DFT (r2SCAN) run on amorphous Ga-Zn oxide (Ga:Zn = 5:1), Ga atom (with a share of the trapped electrons; neighbours O at 1.92, 1.92, 2.11 and 2.27 Å; nearest metal Ga at 2.43 Å; 1.69 Å from the defect) at an O vacancy holding one H (charge -1; as H on metal; the missing O was bonded to 3 Ga and 1 Zn; nearest metals Ga at 1.6 Å, Ga at 1.7 Å, Ga at 2.3 Å, Zn at 2.6 Å and Ga at 3.4 Å) (remark: a learned potential made the glass; metals trap two of the electrons) finished: change in atomic-sphere s occupancy Δn_s (same atom, with the defect minus without) = 0.14
DFT (r2SCAN) run on amorphous In-Ga oxide (In:Ga = 1:5), Ga atom (with a share of the trapped electrons; neighbours O at 1.95, 1.97 and 2.00 Å; H at 1.77 Å; nearest metal Ga at 2.52 Å; 1.34 Å from the defect) at an O vacancy holding one H (charge -1; as H on metal; the missing O was bonded to 1 In and 2 Ga; nearest metals Ga at 1.3 Å, Ga at 2.0 Å, In at 2.2 Å, Ga at 3.5 Å and Ga at 3.6 Å) (remark: a learned potential made the glass; metals trap two of the electrons, and in HSE06 such forms are almost never as stable as charge +1) finished: change in atomic-sphere s occupancy Δn_s (same atom, with the defect minus without) = 0.06
DFT (r2SCAN) run on amorphous In-Ga-O with In:Ga = 2:1, In atom (with a share of the trapped electrons; neighbours O at 2.11, 2.12 and 2.15 Å; nearest metal In at 2.75 Å; 1.8 Å from the defect) at an O vacancy (charge 0; the missing O was bonded to 4 In; nearest metals In at 1.8 Å, In at 2.1 Å, In at 2.3 Å, In at 2.7 Å and Ga at 3.7 Å) (remark: a learned potential made the glass) finished: change in atomic-sphere s occupancy Δn_s (same atom, with the defect minus without) = 0.11
DFT (r2SCAN) run on amorphous In-Ga-O with In:Ga = 1:1, In atom (with a share of the trapped electrons; neighbours O at 2.09, 2.11, 2.16 and 2.56 Å; nearest metal In at 2.79 Å; 4.7 Å from the defect) at interstitial H (charge -1; as a hydroxyl; nearest metals Ga at 2.6 Å, In at 2.7 Å, In at 2.9 Å, In at 2.9 Å and Ga at 2.9 Å) (remark: a learned potential made the glass; metals trap two of the electrons, and in HSE06 such forms are almost never as stable as charge +1) finished: change in atomic-sphere s occupancy Δn_s (same atom, with the defect minus without) = 0.10
DFT (r2SCAN) run on amorphous multicomponent oxide with In, Ga and Zn cations in a mole ratio of 5:1:6, In atom (with a share of the trapped electrons; neighbours O at 2.10, 2.10 and 2.19 Å; nearest metal In at 3.02 Å; 1.81 Å from the defect) at an O vacancy (charge 0; the missing O was bonded to 2 In and 2 Zn; nearest metals In at 1.8 Å, In at 1.9 Å, Zn at 2.0 Å, Zn at 2.6 Å and Ga at 3.7 Å) (remark: a learned potential made the glass) finished: change in atomic-sphere s occupancy Δn_s (same atom, with the defect minus without) = 0.14
DFT (r2SCAN) run on amorphous multicomponent oxide with In, Ga and Zn cations in a mole ratio of 2:3:1, In atom (with a share of the trapped electrons; neighbours O at 2.12, 2.19, 2.24 and 2.45 Å; nearest metal Zn at 2.67 Å; 4.18 Å from the defect) at interstitial H (charge -1; as a hydroxyl; nearest metals Ga at 2.3 Å, In at 2.8 Å, In at 2.8 Å, In at 2.9 Å and Ga at 2.9 Å) (remark: a learned potential made the glass; metals trap two of the electrons, and in HSE06 such forms are almost never as stable as charge +1; includes a lasting rearrangement of the glass) finished: change in atomic-sphere s occupancy Δn_s (same atom, with the defect minus without) = 0.10